First-principles data

Compound & Symmetry & Case & Theory & Remark & Result \\
\hline
Ni substituting for one Al atom at a depth of 2.1 Å in Al/Ni-terminated NiAl(110) & - & - & r²SCAN+rVV10 on rescaled rev-vdW-DF2 geometries & the same calculation in rev-vdW-DF2 missed its lab check on pure metals & formation energy of substitutional Ni with respect to elemental solid Al and ferromagnetic bulk Ni 1.35 eV; ΔE$_{seg}$ (this site minus the equivalent site at 4.2 Å depth) 0.08 eV \\
reaction (Cp)* → cyclo[CCHCHCHCH]* + H* on Ru/Si-terminated CsCl-type RuSi(110) & - & - & harmonic transition-state theory on RPBE//rev-vdW-DF2 & the barrier may be too low, as DFT didn't follow the whole path & log10(k$_f$/s⁻¹) at 200 °C 4.4; log10(k$_f$/s⁻¹) at 300 °C 6.1; log10(k$_f$/s⁻¹) at 400 °C 7.3; 300 °C reverse rate constant per site at unit coverages, log10(k/s⁻¹) 7.3 \\
ScNiSn & P$\bar{6}$2m, No. 189 & r2SCAN structure & r²SCAN & - & ρ₀λ product along a (constant mean free path approximation) 164 ×10⁻¹⁶ Ω m²; (ρ₀λ)_c, constant mean free path 10.0 ×10⁻¹⁶ Ω m²; ρ×λ figure of merit (constant mean free path, from the isotropic average of the conductivity tensor) 26.8 ×10⁻¹⁶ Ω m² \\
gas-phase dissociative electron attachment e⁻ + Me-amd → CH3NC(CH3)N + CH3⁻ & - & parent molecule: the neutral radical of the N,N'-dimethylacetamidinato ligand & ωB97M-V//ωB97X-D3(BJ) & not checked against measurements & 0 K thermochemical threshold energy 3.11 eV \\
methylated a-SiO$_2$ representing SiOCH, with surface densities of 2.8 nm⁻² for Si-CH$_3$ and 1.4 nm⁻² for OH & - & reaction [C4H11O3Si]* + Ru(tmm)(CO)3 → [C4H11O3Si]Ru(tmm)(CO)2* + CO (Ru(tmm)(CO)3 = tricarbonyl(trimethylenemethane)ruthenium) at a full inhibitor layer of butyltrihydroxysilane (bound by Si(nBu)(OH)3 → SiC4H11O3* + H*; 2.8 per nm²), less one molecule per cell,, 1.45 nm² cell & optB88-vdW//r²SCAN+rVV10 & not checked against measurements; an unconfirmed saddle; one patch of a glass that a learned potential made; the slab may have a lower form & transition-state energy referenced to the reactants at infinite separation 0.98 eV; transition-state energy relative to the adsorbed state 1.98 eV \\
low-density amorphous InGaZnO$_4$ (5.53 g/cm³) & - & O atom (bonded to 1 In, 1 Ga and 1 Zn; to 1 In, 1 Ga and 2 Zn without the defect; 1.90 Å from the defect) at an O vacancy (charge +2; the missing O was bonded to 1 In, 2 Ga and 1 Zn; nearest metals In at 2.4 Å, Ga at 2.5 Å, Zn at 2.5 Å, Ga at 2.7 Å and Ga at 3.3 Å) & r²SCAN & not checked against measurements; a learned potential made the glass; without the cell's charged background, about 0.2 eV higher per unit of positive charge; with the core hole its sign may differ & initial-state chemical shift of the O 1s binding energy from its mean in the defect-free film 0.19 eV; ΔE$_B$(O 1s, initial state) with respect to the same site in the defect-free cell 0.34 eV \\
slab model of the tetragonal ZrO$_2$ (101) surface (P42/nmc, free-standing, 10 cation layers) & - & indexed on a 3.6 × 3.6 × 5.2 Å cell, bare & one-shot HSE06 on r²SCAN+rVV10 orbitals and geometries & this method missed its lab check; the k-mesh can miss a band edge & depth of the bulk valence band maximum below the average of the two surface vacuum levels 8.27 eV \\
aqueous reaction CH3COOH + Ga(OH)2(AsH2)(H2O) → Ga(OH)2(OC(O)(CH3))(H2O) + AsH3 & - & undissociated molecules at 1 mol/L in pure water, no explicit solvent & DLPNO-CCSD(T)/CBS//B3LYP-D4 plus ωB97M-V/SMD solvation & checked against only a few measurements & Gibbs free energy change for the reaction at 25 °C -13.6 kJ/mol \\
the aqueous cleavage of the Ge-Ge bond of Ge(GeH3)2(OH)-GeH3 (a cluster model of germanium) by OH⁻ & - & 3 further explicit waters, etchant at 1 mol/L, associative path & ωB97M-V/C-PCM//B3LYP-D4 & this method missed its lab check; ωB97M-V's barriers for Ge and SiGe are far above those from measured etch rates & overall free-energy barrier ΔG‡ (25 °C, largest climb from the reactants or any earlier minimum) 75.9 kJ/mol; base-10 logarithm of the per-bond Eyring rate in s⁻¹ at 25 °C and an etchant concentration of 1 mol L⁻¹ -0.5 \\
the reaction CH3C(O)CHCHCHCH* + O* → CH3C(O)CHCHCHC* + OH* on Ru(0001) & - & - & harmonic transition-state theory on r²SCAN+rVV10//rev-vdW-DF2 & the same calculation in rev-vdW-DF2 missed its lab check on barriers; close to its periodic image, so may depend on the cell's size & log₁₀(k$_1$/s⁻¹), forward step, per site with θ = 1 for each adsorbed reactant, T = 200 °C -2.2; log₁₀(k$_1$/s⁻¹), forward step, per site with θ = 1 for each adsorbed reactant, T = 300 °C 0.5; log₁₀(k$_1$/s⁻¹), forward step, per site with θ = 1 for each adsorbed reactant, T = 400 °C 2.4; 300 °C reverse rate constant per site at unit coverages, log10(k/s⁻¹) 4.4 \\
antipolar orthorhombic (Pbca) ZrO2 with Ca on 3.12% of the cation sites and compensating vacancies on 1.56% of the O sites & - & clamped to the polar phase's (111) plane at -2% biaxial strain, in its own lowest orientation, one quasi-random Zr31CaO63 cell & DFT-LDA & not checked against measurements & minimum pseudocubic lattice parameter 4.965 angstrom; second-longest pseudocubic lattice parameter 5.021 angstrom; longest edge of the pseudocubic cell 5.176 angstrom \\
cubic dysprosium oxide & - & In substituting for Dy, 8a site, CN = 6 (O), d$_{avg}$ = 2.28 Å & r²SCAN with HSE06 band edges & - & upper limit of the stable charge-state range 0.00 e; lower end of the stable charge-state range -2 e \\
gaseous HfMe2⁻ & - & anion of: dimethylhafnium & ωB97M-V//ωB97X-D3(BJ) & - & ground-state multiplicity 2 \\
GaN (gallium nitride) & - & Hf$_\text{Ga}$ center, charge +1 & r²SCAN & - & Hf–N distance to the 3 nearest N neighbors 2.03 angstrom; harmonic hafnium–nitrogen stretch constant for the 3 closest nitrogen atoms 15.4 eV/Å²; 4th shortest Hf–N interatomic distance 2.04 angstrom; k$_{stretch}$(Hf–N) for the 4th nearest N 14.3 eV/Å² \\
rupture of the Si–N linkage of SiF$_3$–N(SiH$_3$)$_2$ (a molecular model of silicon nitride) by HF and H$_3$O⁺ acting together in water & - & 3 further explicit waters, etchant at 1 mol/L, its parts already together, associative path & ωB97M-V/SMD//B3LYP-D4 & this method missed its lab check; ωB97M-V's Si-N barriers are far below those from measured etch rates & gas-phase electronic energy term in the Gibbs free energy barrier ΔG‡ at 25 °C 38.5 kJ/mol; solvation contribution to the Gibbs free energy of activation (implicit solvent, 25 °C) -64.4 kJ/mol; ZPE contribution to ΔG‡ at 25 °C 14.5 kJ/mol; thermal enthalpy component of the free energy barrier at 25 °C 0.5 kJ/mol; −TΔS contribution to ΔG‡ at 25 °C 55.7 kJ/mol \\
the aqueous cleavage of the Si-O bond of Si(OH)3-OSi(OH)3 (a cluster model of SiO2) by H2F3⁻ & - & 3 further explicit waters, etchant at 1 mol/L, associative path & ωB97M-V/C-PCM//B3LYP-D4 & this method missed its lab check & Gibbs energy change ΔG for forming the prereaction complex from the separated reactants at 25 °C -0.6 kJ/mol; ΔG‡(TS1) vs. separated reactants (Si–F formation, 25 °C) 31.5 kJ/mol; Gibbs free energy of the intermediate (adduct) relative to the separated reactants at 25 °C 19.7 kJ/mol; relative Gibbs energy of TS2 (Si-O cleavage and H transfer, 25 °C, separated reactants = 0) 38.5 kJ/mol; ΔG(separated reactants → product complex) at 25 °C -12.9 kJ/mol \\